DFT results

| Formula | Case | Functional | Remark | Result |
|---|---|---|---|---|
| 4H-SiC | O interstitial next to Mg substituting for Si, 4H polytype, charge 0, on the C site with 4 Si at 1.88 to 1.90 Å and the Si site with 4 C at 1.88 to 1.89 Å, atom: Mg with 1 O at 1.97 Å and 4 C at 2.03 to 2.41 Å, part of the defect | DFT (r2SCAN) | - | Bader charge of Mg (ground state) 1.57 e |
| fluorinated m-HfO2(-111) slab with 18.3 F atoms per nm² of surface | Mg atom (bonded to 6 C, and to F of the surface) of intact adsorbed MgCp2, coverage 0.76 × 10¹⁴ cm⁻² | r2SCAN on r2SCAN+rVV10 geometries | the surface is metastable, as it has a lower form; partly dissociated, with a bond stretched by over 18%; a bond of the surface opens | Bader charge of Mg (ground state) 1.66 e; Bader charge of Mg (with the core hole, counting its charge) 2.10 e; adsorbate's gain of Bader electrons with the core hole (which overstates the charge transfer) 0.13 |
| periclase (MgO) | Nb substituting for Mg, charge +3, atom: Mg with 6 O at 2.02 to 2.19 Å, 3.1 Å from the defect | DFT (r2SCAN) | - | Bader charge of Mg (ground state) 1.67 e; change in the Bader charge of Mg (from the perfect crystal) 0.00 e |
| magnesium interstitial in amorphous CaMgSi2O6 | q = +2 e, averaged over the simulation cells | DFT (r2SCAN) | a learned potential made the glass | Bader charge of Mg (at the start of migration) 1.77 e; net spin moment (at the start of migration) 0.0 μB; distance from Mg to its nearest atom (at the start of migration) 1.94 Å; strain energy of the glass (at the start of migration) 3.78 eV |